Simulation summary

| Compound | System | Theory | Remark | Initial-state O 1s binding-energy shift (relative to its element's mean in the defect-free film) [eV] | Initial-state O 1s binding-energy shift (relative to the same atom without the defect) [eV] |
|---|---|---|---|---|---|
| a-InGaZnO4 obtained at a quenching rate of 3 K ps⁻¹ | O atom (bonded to 1 In, 1 Ga and 2 Zn; 2.98 Å from the defect) at an O vacancy (charge 0; the missing O was bonded to 1 In and 2 Ga; nearest metals Ga at 1.5 Å, Ga at 1.7 Å, In at 2.4 Å, In at 3.2 Å and Ga at 3.6 Å) | r2SCAN | not checked against measurements; a learned potential made the glass; with the core hole its sign may differ | 0.14 | 0.00 |